DFT results

Ca4ZnCdN4 (space group Cmmm)
functional: TPSS
remark: doubtful: it includes the strain energy of another functional's geometry
ΔH_mix relative to Ca2ZnN2 (I4/mmm) and Ca2CdN2 (I4/mmm): 6.471 meV per atom